Computed values

* CaCdO2 (space group Pnma): DFT-PBEsol average electron effective mass 0.26 m₀
* ordered HgTe0.75Se0.25 (space group Pm, #6): r2SCAN+D3(BJ) (remark: doubtful) average electron effective mass 0.19 m₀
* Bi1 Li1 Mg1 (space group P63mc, #186): HLE16 average electron effective mass 0.05 m₀
* Li1 Na1 O4 Se1 (space group F-43m, #216): LAK average electron effective mass 0.58 m₀
* C2 Hf1 Si1 (space group R3m, #160): LAK (remark: doubtful) average electron effective mass 0.69 m₀
* ZrVBr6 (space group P-31m): rVV10 average electron effective mass 0.75 m₀
* Al1 In1 N4 Sc2 (space group Cmmm, #65): TPSS (remark: doubtful) average electron effective mass 0.29 m₀
* Hg2 Mg1 Te6 Zn3 (space group P3m1, #156): DFT-PBEsol average electron effective mass 0.04 m₀
* Cu1 La1 O2 (space group P63/mmc, #194): HISS average electron effective mass 0.74 m₀
* Sr3SSe2 (space group P-3m1): hybrid DFT (HSE06) average electron effective mass 0.39 m₀
* Zn2PCl2 (space group C2/m): DFT (r2SCAN) average electron effective mass 0.40 m₀
* LiZn2GaO4 (space group I-42m): hybrid DFT (HSE06) average electron effective mass 0.32 m₀
* Hf2 O8 Si1 Sn1 (space group Cmm2, #35): mBJ average electron effective mass 0.59 m₀
* Ca2 F6 Sr1 (space group P-31m, #162): vdW-DF-cx average electron effective mass 0.57 m₀
* Al1 Hg1 In1 Te4 (space group I-4, #82): hybrid DFT (HSE06) average electron effective mass 0.14 m₀
* Ca1 F1 S1 (space group C2/m, #12): HSEsol+SOC average electron effective mass 1.21 m₀
* Ga5Al3P8 (space group P3m1): DFT (r2SCAN) average electron effective mass 0.33 m₀
* Ba1 Cu1 Sb1 Se3 (space group P21/m, #11): DFT (r2SCAN) average electron effective mass 0.29 m₀
* La1 Mg2 Nb1 O6 (space group I4/m, #87): TASK (remark: doubtful) average electron effective mass 0.97 m₀
* Ag2 Rb2 Se4 Ti1 (space group C222, #21): DFT-PBEsol average electron effective mass 0.79 m₀
* B4 Cl1 F3 Se4 (space group Amm2, #38): r2SCAN+D4 (remark: doubtful) average electron effective mass 0.73 m₀
* F5 Rb4 Tl1 (space group I4, #79): LMBJ (remark: doubtful) average electron effective mass 1.44 m₀
* Ga2 N4 Sn1 Zn1 (space group I-4, #82): TM average electron effective mass 0.09 m₀
* As1 Na1 Sn1 (space group P63mc, #186): mTASK average electron effective mass 0.30 m₀
* Mg1 Pb2 S2 Se1 (space group Immm, #71): DFT (r2SCAN) average electron effective mass 0.25 m₀
* BeHg3S4 (space group I-42m): TASK average electron effective mass 0.16 m₀
* NaBiZr2O6 (space group R3): DFT (r2SCAN) average electron effective mass 0.66 m₀
* Cu1 Ga2 Li1 S3 Se1 (space group P1, #1): HSEsol average electron effective mass 0.22 m₀
* Cd1 Cs1 Cu1 S2 (space group Cmme, #67): DFT (LDA) average electron effective mass 0.32 m₀
* Ag1 Cu2 P1 Se4 (space group I-42m, #121): DFT (r2SCAN) average electron effective mass 0.09 m₀
* FrRbAg2Te2 (space group P-3m1): r2SCAN+SOC average electron effective mass 0.10 m₀
* S2 Sc2 Se1 (space group Immm, #71): DFT-PBEsol average electron effective mass 0.42 m₀